{"compound": "CsAu2As", "space_group": "Cmcm", "method": "HSE06 hybrid DFT", "theoretical lowest direct band-gap energy E_dir [eV]": 1.756}